Computed values

DFT-r2SCAN run on orthorhombic lanthanum rhodate finished: εp of occupied O states = -3.95 eV
DFT-r2SCAN run on monoclinic rhenium dioxide finished: εp of occupied O states = -6.42 eV
DFT-r2SCAN run on Ra7Rh2O11 (space group I4/mmm) finished: εp of occupied O states = -2.28 eV